Within RPBE//r²SCAN+rVV10, the reaction SiH2* → SiH* + H* (decomposition of an adsorbed fragment; the group's H moves to a surface Si atom that is bonded to its site) bridging neighbouring atoms of two dimers in one row (Si and Si) on otherwise clean Si(001)-(2×1) with one subsurface C atom directly below the reaction site (slab model with a 2.36 nm² lateral cell) (remark: not checked against measurements) is found to have a reaction energy into the product at the optimal site identified of -0.67 eV.
Within ωB97X-D3(BJ), gaseous TaCl5(py)⁻ (doublet, anion of: pentachloro(pyridine)tantalum) is found to have a center-to-ligand d_min(Ta–Cl) of 2.362 Å, a largest Ta–Cl separation between centre and ligand of 2.425 Å, a R_Ta–N of 2.315 Å, a smallest Cl–Ta–Cl valence angle of 89 degrees, a largest angle subtended at Ta by two Cl atoms of 175 degrees and a smallest Cl–Ta–N bond angle of 82 degrees.
the gas-phase dissociative electron attachment e⁻ + SiH3(OAc) → SiH2(OAc)⁻ + H was studied in CCSD(T)//ωB97X-D3(BJ) (remark: not checked against measurements), where its thermodynamic threshold (T = 0 K) equals 2.28 eV.
gaseous WF(NH2) (name: amidofluorotungsten) was studied in binary-encounter-Bethe (BEB) theory on Hartree-Fock orbitals with an ωB97M-V threshold (remark: not checked against measurements; Hartree-Fock's electronic state may differ from DFT's; a ground state's spin is unsure), where its total ionization cross section at an incident electron energy of 50 eV equals 7.88 Å², its total ionization cross section at an incident electron energy of 70 eV equals 8.35 Å², its total ionization cross section at an incident electron energy of 100 eV equals 8.23 Å², its total ionization cross section at an incident electron energy of 200 eV equals 6.75 Å², its total ionization cross section at an incident electron energy of 500 eV equals 4.11 Å² and its total ionization cross section at an incident electron energy of 1000 eV equals 2.53 Å².
A Ga atom (bonded to 4 O; 3.81 Å from the defect) at an O vacancy (charge +2; the missing O was bonded to 3 In and 1 Zn; nearest metals In at 2.3 Å, In at 2.3 Å, Zn at 2.6 Å, In at 2.6 Å and In at 3.7 Å) in amorphous 5:1:3 indium-gallium-zinc oxide was studied in r²SCAN (remark: such values missed their lab check; a learned potential made the glass), where its C_Q(⁷¹Ga) equals 12.3 MHz and its η_Q equals 0.73.
Within DD-PBE0 + transition-state theory with r²SCAN prefactors, H at an interstitial site in amorphous In-Ga-Zn oxide (In:Ga:Zn = 3:2:1 at. ratio) (structure 2, 174 atoms per cell) (remark: a learned potential made the glass; the activation energy is too high, to judge by measurements) is found to have a log10 D (cm²/s) at 100 °C, q = +1 of -15.5, a log10 D (cm²/s) at 200 °C, q = +1 of -12.6, a log10 D (cm²/s) at 300 °C, q = +1 of -10.7 and a log10 D (cm²/s) at 400 °C, q = +1 of -9.4.
gaseous SiCl4 (name: silicon tetrachloride) was studied in r²SCAN-D4//ωB97X-D3(BJ) (remark: not checked against measurements), where its negative-ion vertical detachment energy equals 2.89 eV.
Within r²SCAN with semicore states, an In atom (bonded to 6 O at 2.11 to 2.27 Å) in amorphous 1:1:2 indium-gallium-zinc oxide (undefected host, quenched structure no. 4) (remark: such values missed their lab check, which had only other elements; a learned potential made the glass) is found to have a ¹¹⁵In quadrupole coupling C_Q (eQV_zz/h) of -175 MHz.
the gas-phase abstraction Rh(Me-amd)(CO)2 + H → Rh(CH3NC(CH3)NCH2)(CO)2 + H2 (Me-amd: N,N'-dimethylacetamidinate) was studied in r²SCAN-D4//ωB97X-D3(BJ) (remark: the same calculation in ωB97M-V missed its lab check on transition metals' reaction enthalpies), where its ΔH_rxn at 298 K equals -89.8 kJ mol⁻¹.
Within CCSD(T)//ωB97X-D3(BJ), the gas-phase dissociative electron attachment e⁻ + NbF3 → NbF2⁻ + F (remark: not checked against measurements; a ground state's spin is unsure) is found to have a thermodynamic threshold (T = 0 K) of 4.55 eV.
the cleavage of the Ge–Si bond by aqueous OH⁻ in the Ge(SiH3)3-SiH3 cluster model of SiGe (3 extra explicit H2O, [etchant] = 1 M, direct route, no adduct) was studied in ωB97M-V/SMD//B3LYP-D4 (remark: this method missed its lab check; ωB97M-V's barriers for Ge and SiGe are far above those from measured etch rates), where its Gibbs free energy of activation ΔG‡ at 25 °C for the greatest climb from the reactants or any previously reached minimum equals 133.6 kJ mol⁻¹, its per-bond log10 TST rate (rate in s⁻¹) for 1 M etchant at T = 25 °C equals -10.6 and its common logarithm of the per-bond second-order rate constant k_2 in L mol⁻¹ s⁻¹ (Eyring theory, 25 °C, infinite dilution) equals -10.6.
La_{Zr} in ordered Hf0.5Zr0.5O2 (space group Pc, no. 7) (polar orthorhombic phase, Hf and Zr in alternate (001) planes, charge 0, spin 1/2, about C1 symmetry, nucleus: O with 1 Hf at 2.08 Å, 1 O at 2.08 Å, 1 Zr at 2.12 Å and 1 La at 2.32 Å, with the most spin) was studied in PBEsol on HSE06 geometries (remark: a lower, rearranged state exists), where its ¹⁷O isotropic hyperfine coupling constant equals -38.3 MHz, its anisotropic ¹⁷O hyperfine coupling constant b (A∥ = a + 2b) equals -70.0 MHz, its C_Q(¹⁷O) equals -6.77 MHz and its Voronoi spin population of the atom equals 0.439 electrons.
Si_{O} in α-Al2O3 (space group R-3c, no. 167) (1×10²⁰ cm⁻³ defects in the +4 charge state, Si displaced on relaxation into an interstitial–vacancy-like pair, without phonon–carrier scattering) was studied in HSE06 (partly with r²SCAN force constants) + T-matrix and Boltzmann transport (remark: the same calculation in r2SCAN missed its lab check on dopants that give free carriers; the defect's scattering is probably a little low), where its avg. phonon-defect scattering rate (ΔIFC only, f = 2 THz) equals 3.8 ns⁻¹, its avg. phonon-defect scattering rate (ΔIFC only, f = 3 THz) equals 22 ns⁻¹, its avg. phonon-defect scattering rate (ΔIFC only, f = 4 THz) equals 170 ns⁻¹, its avg. phonon-defect scattering rate (ΔIFC only, f = 6 THz) equals 350 ns⁻¹, its avg. phonon-defect scattering rate (ΔIFC only, f = 8 THz) equals 300 ns⁻¹ and its avg. phonon-defect scattering rate (ΔIFC only, f = 12 THz) equals 290 ns⁻¹.
P on O's site in beta-Ga2O3 (space group C2/m) (charge +2, spin 1/2, on the O site with 3 Ga at a mean 1.91 Å, about C1 symmetry, nucleus: O with 3 Ga at 1.84 to 1.99 Å, 2.87 Å from the atom with the most spin) was studied in r²SCAN on HSE06 geometries (remark: this charge is never the stable one), where its C_Q(¹⁷O) equals 5.29 MHz and its Voronoi spin population of the atom equals 0.062 electrons.
An O atom (neighbours Ga at 1.83 Å (which has 5 O), Ga at 1.88 Å (5 O), Zn at 1.93 Å (5 O); 3.88 Å from the defect) at interstitial H (charge -1; as H on metal; nearest metals Zn at 1.6 Å, Ga at 2.2 Å, Ga at 2.4 Å, Ga at 2.9 Å and Ga at 3.0 Å) in amorphous gallium-zinc oxide (1:1 Ga:Zn) was studied in LAK ΔSCF on r²SCAN geometries (remark: not checked against measurements; a learned potential made the glass; usually not the lowest form at this charge; without the cell's charged background, about 0.2 eV higher per unit of positive charge), where its XPS chemical shift ΔE_b of the O 1s level relative to its mean in the defect-free film equals -0.90 eV.
Within PBEsol + transition-state theory with r²SCAN vibrations, Pd on Si's site paired with one Si vacancy in Pd2Si (space group P-62m) (remark: the same calculation in r2SCAN missed its lab check on diffusion in compounds; the vibrations may not be converged with the k-points; a lower path may exist; may not be converged with the cell's size; the crystal distorts easily, so it may depend on the cell; may be far off, as the crystal is nearly unstable; an unusually small prefactor, for which the harmonic approximation is untested) is found to have a log₁₀(D_d / cm² s⁻¹) of the defect itself at 300 °C, perpendicular to the c axis of -21.8.
Sc_{Si} in α-quartz SiO2 (charge +1, spin 1, about C1 symmetry, nucleus: O with 2 Si at 1.62 Å, 5.2 Å from the atom with the most spin) was studied in PBEsol on HSE06 geometries (remark: a lower, rearranged state exists), where its ¹⁷O isotropic hyperfine coupling constant equals -0.69 MHz, its anisotropic ¹⁷O hyperfine coupling constant b (A∥ = a + 2b) equals -9.54 MHz, its C_Q(¹⁷O) equals -4.58 MHz and its Voronoi spin population of the atom equals 0.114 electrons.
an isolated Ru adatom on Mo(110) with 25% Co in the top layer was studied in transition-state theory on r²SCAN+rVV10 with PBEsol's prefactor (remark: not checked against measurements; the added element's arrangement is assumed; the prefactor is assumed, and may be tenfold off), where its rate constant k_ex(25 °C) per path for exchange with a surface atom equals 1.6e-11 s⁻¹, its rate constant k_ex(100 °C) per path for exchange with a surface atom equals 7.1e-07 s⁻¹, its rate constant k_ex(250 °C) per path for exchange with a surface atom equals 0.14 s⁻¹ and its rate constant k_ex(400 °C) per path for exchange with a surface atom equals 130 s⁻¹.
the bimolecular gas-phase abstraction step H + ScCl3 → ScCl2 + HCl was studied in ωB97M-V//ωB97X-D3(BJ) (remark: this method missed its lab check on transition metals' reaction enthalpies), where its ΔH_rxn at 298 K equals 55.3 kJ mol⁻¹, its reaction free energy ΔG at 100 °C and 1 bar equals 44.1 kJ mol⁻¹, its reaction free energy ΔG at 200 °C and 1 bar equals 41.4 kJ mol⁻¹, its reaction free energy ΔG at 300 °C and 1 bar equals 39.0 kJ mol⁻¹ and its reaction free energy ΔG at 400 °C and 1 bar equals 36.8 kJ mol⁻¹.
Within HSE06 on r²SCAN geometries, an In atom (neighbours O at 2.12, 2.21, 2.22, 2.23, 2.24 and 2.28 Å; nearest metal Ga at 2.92 Å; 3.62 Å from the defect) at interstitial H (charge 0; as H on metal; nearest metals Zn at 1.7 Å, In at 2.1 Å, Ga at 2.7 Å, Zn at 2.8 Å and Ga at 3.0 Å) in amorphous InGaZnO4 generated with a cooling rate of 270 K/ps (remark: a learned potential made the glass; the structure isn't a minimum in HSE06; this form is never the stable one in HSE06) is found to have a l = 0 component of the spin population in the atom's PAW augmentation sphere of -0.001 electrons, an atomic p spin population (PAW sphere) of -0.001 electrons and a d contribution to the atomic spin moment inside the PAW sphere of 0.000 electrons.
PdHf2Sb3 (space group P-4m2, no. 115) (after r2SCAN structural relaxation) was studied in LAK, where its ρ₀λ product along a (constant mean free path approximation) equals 15.0 ×10⁻¹⁶ Ω m², its c-axis ρ₀λ figure of merit in the constant-mean-free-path approximation equals 59.4 ×10⁻¹⁶ Ω m² and its product of bulk resistivity and electron mean free path ρ_0λ (constant λ, conductivity averaged over directions) equals 20.0 ×10⁻¹⁶ Ω m².
Within B2GP-PLYP-D3(BJ)//ωB97X-D3(BJ), the gas-phase ion-pair formation e⁻ + PEt2 → PEt⁻ + C2H5⁺ + e⁻ (remark: not checked against measurements) is found to have a thermodynamic threshold (T = 0 K) of 10.14 eV.
Within HSE06-D3(BJ)//r²SCAN+rVV10, the reaction N-AlMeCl* + H → N-AlCl(CH2)* + H2 (hydrogen abstraction by a radical; following N-H* + AlMe2Cl → N-AlMeCl* + CH4; the grafted Al is bonded to one N and one NH2 of the surface) on AlN(10-10) terminated by Al–NH2 and N–H groups (one per surface Al and N, respectively) (simulation box cross-sectional area: 0.93 nm2) (remark: not checked against measurements) is found to have a ΔE‡ relative to the adsorbed reactants of 0.28 eV, an energy of the transition state with respect to the infinitely separated reactants of 0.24 eV, a reverse barrier height measured from the adsorbed product state of 0.39 eV and an overall barrier E_b (biggest climb from any state to a downstream state, up to and including desorption) of 0.28 eV.
the gas-phase dissociative electron attachment e⁻ + MgCl(SMe) → Mg(SMe) + Cl⁻ was studied in r²SCAN-D4//ωB97X-D3(BJ) (remark: not checked against measurements), where its thermodynamic threshold (T = 0 K) equals 1.14 eV.
The reaction O-H* + O-Hf(C5H5)(NMe2)2* → (O)2Hf(C5H5)(NMe2)* + HNMe2 (later ligand exchange; following O-H* + HfCp(NMe2)3 → O-Hf(C5H5)(NMe2)2* + HNMe2; the grafted Hf is bonded to two O and one OH of the surface) on hydroxylated m-ZrO2(001), OH_br density = 7.5 nm⁻² (br = bridging) (slab model with a 1.07 nm² lateral cell) was studied in r²SCAN+rVV10 (remark: not checked against measurements), where its reaction energy to the separated products equals 0.91 eV, its overall reaction energy to separated products, best site found equals 0.07 eV, its reaction energy to the adsorbed products, before desorption equals -0.03 eV and its ΔE_des of the gaseous product equals 0.94 eV.
the tetragonal P42/nmc phase of HfO2 with 12.5% Si on cation sites, the dopants filling neighbouring cation planes one after another, planes normal to the polar phase's c axis (fully relaxed Hf28Si4O64 supercell) was studied in LDA (remark: not checked against measurements; the tetragonal cell is distorted, and is tetragonal only on average; the atoms moved further after the cell was relaxed, which leaves some stress), where its orientationally averaged ε_∞ equals 4.96.
Within LDA, ZrO2:Ce (Pca2₁, Ce on 6.25% of cation sites) ((111) thin film under -3% epitaxial strain, equal biaxial, one Zr30Ce2O64 SQS supercell, single-domain, Cartesian 1 along the longest lattice vector of the polar cell, 3 along +P with fluorite as the zero of polarization) (remark: not checked against measurements) is found to have a piezoelectric coefficient e33 of -3.39 C m⁻², a piezoelectric coefficient e31 of -0.75 C m⁻², a piezoelectric coefficient e32 of -2.34 C m⁻², a piezoelectric coefficient e15 of 0.01 C m⁻² and a piezoelectric coefficient e24 of 0.96 C m⁻².
A C atom (in C6H18N3Zr; bonded to 3 H and N; one of 6 alike) of the adsorbed product of the step Si-H* + Zr(NMe2)4 → Si-Zr(NMe2)3* + HNMe2 on Si(100)-(2×1), with one H on each dimer atom (coverage 0.85 per nm²) was studied in HSE06 ΔSCF on r²SCAN+rVV10 geometries (remark: its lab check passed, but had no case like this; the product may have lower forms), where its BE(C 1s) relative to E_vac of the surface prior to adsorption (single-line experimental calibration) equals 290.97 eV.
Within r²SCAN, Au_{Hf} in m-HfO2 (M_tot = 1 μ_B at q = 0, M_tot = 0 μ_B at q = -1) (remark: one charge is never the lowest (negative U)) is found to have a configuration coordinate displacement ΔQ for the 0/-1 transition of 3.09 amu^½ Å and a largest atomic displacement between the 0 and -1 charge states of 0.22 Å.
An ordered monolayer of the phosphonic acid C6H7O3P (R-PO(OH)2 → RPO3H* + ½ H2, R = phenyl) on bare Au(111) (4.58 molecules per nm², 2 per cell) was studied in rev-vdW-DF2 (remark: not checked against measurements; without the herringbone reconstruction), where its SAM formation energy per molecule vs the unfunctionalized surface and gas-phase precursor (negative if exothermic) equals -0.87 eV, its energy change per unit area on reaction of the gas with the uncoated surface (negative if energy is released) equals -4.0 eV/nm² and its φ (uncoated substrate) equals 5.48 eV.
Ti_{C} in cubic diamond (C) (charge -1, spin 1/2, about D2d symmetry, nucleus: Ti with 12 C at 1.85 to 2.58 Å, part of the defect and with the most spin) was studied in HSE06 (remark: transition-metal guests' couplings missed their lab check; the orbital term is left out, and may be large), where its ⁴⁷Ti anisotropic hyperfine coupling b (A∥ = a + 2b) equals 12.0 MHz.
Within r²SCAN+rVV10, the reaction Si-CH3 + H2 → Si-H + CH4 of one molecule with one Si-CH3 bond in organosilicate glass (SiCOH) with CH3/Si = 1 (Si22C22O33H66 model) (product geometry, one site chosen for a low TS energy (before reaction: bond length 1.85 Å, Si under attack bound to 2 O and 2 C, departing C bound to 3 H and 1 Si at 111°, 111° and 113° from the bond)) (remark: the glass is a bond-switching model) is found to have an interatomic distance from the attacked Si center to the attacking H of the reacting molecule of 1.48 Å.